Simulation summary

monoclinic AsS5YZr [P21, monoclinic] / r²SCAN+rVV10 / net spin moment 0.00 μB per atom